{"compound": "HfTi4C2N3", "space_group": "I4mm", "system": "Zr substituting for Hf, 1 in 5", "method": "DFT (r2SCAN)", "remark": "doubtful", "energy of substitution [eV]": 0.19}
{"compound": "YCu₄ intermetallic", "space_group": "Fmmm, orthorhombic", "system": "substitutional Zr impurity at the Y site, site fraction 1/6", "method": "DFT (r2SCAN)", "energy of substitution [eV]": 0.31}